Calculated properties

| Crystal | Space group | Case | Method | Remark | Result | observed |
|---|---|---|---|---|---|---|
| K3Sb | P63/mmc | (0001) surface, 5.3 Å film | HSE06@PBE | - | calculated band-gap energy 0.98 eV | K3Sb (hexagonal, Na3As type, P63/mmc): band gap 1.1 eV (n-type) |
| tetragonal AgCuIn4 | I422 | Cd at the Ag position (CdAg), 1/4 substitution | GGA-PBEsol | - | unit-cell edge length a 6.791 angstrom; c-axis lattice parameter 5.403 angstrom; avg. dopant–NN distance (10 neighbors) 2.900 angstrom; volumetric strain based on volume per atom 1.429 % | - |
| orthorhombic MnFePtNi9 | Amm2 | - | GGA-PBE | - | total magnetic moment per atom 0.96 μB per atom | - |
| rock-salt YAs (0 0 1) surface | - | 23.0-Å-thick slab | WC | - | calculated band-gap energy 0.00 eV | - |
| trigonal Ga2NP (11-20) surface | P3m1 | 7.0-Å-thick slab | PBEsol+D3(BJ) | - | ionization energy 5.35 eV | - |
| Sb | Im-3m | - | GGA-PBEsol | - | unit-cell edge length a 3.736 angstrom; theoretical density 7.756 g/cm3; average distance from each atom to its closest neighbor 3.235 angstrom; average distance from Sb to its 8 nearest neighbors 3.235 angstrom | Sb (alpha (grey), rhombohedral, R-3m): density 6.68 g/cm³ (298 K) |
| monoclinic ZrSnS2Se2 | Pm | two-dimensional crystal, 2 monolayers | HSE | doubtful | EA 6.32 eV | - |
| monoclinic ordered Sn3Ge1.5Si0.5Pb | C2 | - | GGA-PBE | - | average volume per atom 32.8 Å³/atom | - |
| YBa2Cu3O7 | Pmmm | - | SCAN | doubtful | DOS within ~0.4 eV of EF 0.270 states/eV per atom | - |
| monoclinic Co2SbAsS2 | P2_1 | - | GGA-PBEsol | - | reciprocal of the direction-averaged inverse hole effective mass 0.481 m₀; mixing enthalpy with respect to P213 CoSbS and P213 CoAsS 26.28 meV atom⁻¹ | - |
| red ZnP2 (0 0 1) surface | - | 18.4-Å-thick slab | GGA-PBE | - | ionization energy 4.94 eV | - |
| monoclinic ordered In0.75Ga0.25Se | Pm | - | PBE+D3(BJ) | - | theoretical density 5.412 g/cm3; average distance from each atom to its closest neighbor 2.587 angstrom; unit-cell edge length a 6.882 angstrom; unit cell dimension b 3.967 angstrom; c-axis lattice parameter 8.519 angstrom; interaxial angle β in the conventional cell 105.6 ° | - |
| Ge2N2O | Cmc21 | (010) surface, 11.7 Å film | SevenNet-l3i5 (machine-learned potential) | - | specific surface energy 1.57 J/m^2 | - |
| orthorhombic ordered W0.5Mo0.5S2 | Pmma | two-dimensional crystal, 1 monolayer | DFT-LDA | - | EA 4.32 eV | - |
| orthorhombic ordered GaP0.4Sb0.6 | Imm2 | - | r²SCAN | - | theoretical density 5.139 g/cm3; average distance from each atom to its closest neighbor 2.457 angstrom; unit-cell edge length a 4.148 angstrom; unit cell dimension b 20.66 angstrom; c-axis lattice parameter 5.849 angstrom; average distance from Ga to its 4 nearest neighbors 2.540 angstrom | - |
| zinc-blende HgSe | F-43m | (110) surface, 17.4 Å film | HSE | - | EA 5.05 eV | - |
| InGa2As2Sb | Cm | neutral In vacancy, under -1% of biaxial strain in the (001) plane (on the ordered crystal's own axes), 30-atom cell | GGA-PBEsol | - | mean outward relaxation of the nearest neighbours around the defect -0.402 angstrom; largest displacement of a host atom 0.574 angstrom | - |
| tetragonal ordered Sn0.2Si0.3Ge0.5 | I-4m2 | B at the Si position (BSi) (site 2 of 2), 1/9 substitution | DFT-LDA | doubtful: it includes the strain energy of another functional's geometry | energy of substitution 0.97 eV | - |
| trigonal TiSn2S2Se4 | P3m1 | - | PBE+D3(BJ) | - | enthalpy of formation -0.65 eV per atom | - |
| gamma-Ni (1 1 0) surface | - | 9.8-Å-thick slab | GGA-PBE | - | total magnetic moment per atom 0.65 μB per atom | - |
| TiPtSi2 | - | (010)-oriented slab, film thickness ~13 Å, plane indexed on the ordered lattice, Ni replacing the outermost Pt atoms | GGA-PBE | - | vacuum work function 4.61 eV | - |
| rhombohedral BN | - | two-dimensional crystal, 4 monolayers | vdW-DF2 | doubtful | ionization energy 5.78 eV | - |
| orthorhombic ordered Mg0.5Zn0.5GeO3 | Pmc2_1 | neutral Zn vacancy (VZn), supercell of 40 atoms | GGA-PBE | - | net spin magnetic moment per cell 2 μB; maximum site-projected spin moment 0.287 μB | - |
| triclinic MgCdZn4O6 | P1 | Mn at the Zn position (MnZn) (site 4 of 4), 1/8 substitution | GGA-PBEsol | - | calculated widest band gap in the vicinity of the Fermi level 0.329 eV; calculated electronic gap between occupied and empty levels 0.000 eV | - |
| trigonal B3N2P | P3m1 | O at the N position (ON) (site 1 of 2), 5.56% O-doped | GGA-PBEsol | - | unit-cell edge length a 2.764 angstrom; c-axis lattice parameter 6.948 angstrom; avg. dopant–NN distance (4 neighbors) 1.794 angstrom; volumetric strain based on volume per atom 0.558 % | - |
| VTaC2 | - | (11-20) film, about 9 Å thick ({110} on the underlying cubic axes) | r²SCAN | - | DOS within ~0.2 eV of EF 0.412 states/eV per atom | - |
| Na3HF2 | C2/m | (100) surface, 15.1 Å film | GGA-PBEsol | - | EA 0.86 eV | - |
| trigonal Cu2ScGaO4 | P-3m1 | Cd at the Cu position (CdCu), 12.5% Cd-doped | GGA-PBEsol | doubtful: the moment doesn't fit the electron count, so bands are partly filled on this k-mesh | net spin magnetic moment per cell 0.501 μB; maximum site-projected spin moment 0.084 μB | - |
| orthorhombic CoNiB2 (0 1 0) surface | Pmc2_1 | 3.9-Å-thick slab | GGA-PBE | - | DOS within ~0.2 eV of EF 1.008 states/eV per atom | - |
| monoclinic PdNi3Si4 | Pm | Zn at the Ni position (ZnNi) (site 3 of 3), 8.33% Zn-doped | vdW-DF-cx | - | DOS within ~0.4 eV of EF 0.306 states/eV per atom | - |
| rhombohedral ordered K2Se0.5Te0.5 (11-20) surface | R-3m | 8.3-Å-thick slab | MACE-MPA-0 (machine-learned potential) | - | specific surface energy 0.25 J/m^2 | - |
| orthorhombic TiGe2SiO8 | Pmmn | - | MACE-MPA-0 (machine-learned potential) | - | bulk modulus B0 219 GPa | - |